## amorphous mixed oxide of indium, gallium and zinc in the atomic proportions 1:3:6, O atom (bonded to 2 Ga and 1 Zn at 1.81 to 2.04 Å), no defects, quench #7
HSE06 on r2SCAN geometries results
remark: such values missed their lab check; a learned potential made the glass; the sign means little, as η is near 1
C_Q (e²qQ/h) of ¹⁷O: 4.69 MHz

## amorphous indium-gallium oxide (1:5 In:Ga), O atom (bonded to 1 In and 2 Ga at 1.91 to 2.06 Å), no defects, quench #5
r²SCAN results
remark: such values missed their lab check; a learned potential made the glass
C_Q (e²qQ/h) of ¹⁷O: 4.94 MHz
EFG asymmetry parameter η: 0.21

## amorphous mixed oxide of indium, gallium and zinc in the atomic proportions 3:2:1, O atom (bonded to 2 In and 1 Ga; 3.54 Å from the defect) at an O vacancy holding one H (charge +1; as H on metal; the missing O was bonded to 1 In, 2 Ga and 1 Zn; nearest metals Ga at 1.9 Å, In at 2.4 Å, Zn at 2.5 Å, Ga at 2.6 Å and Ga at 3.5 Å)
r²SCAN results
remark: such values missed their lab check; a learned potential made the glass
C_Q (e²qQ/h) of ¹⁷O: 2.23 MHz
EFG asymmetry parameter η: 0.31

## am-Ga2O3, O atom (bonded to 3 Ga at 1.85 to 1.89 Å), no defects, quench #6
HSE06 on r2SCAN geometries results
remark: such values missed their lab check; a learned potential made the glass
C_Q (e²qQ/h) of ¹⁷O: 5.58 MHz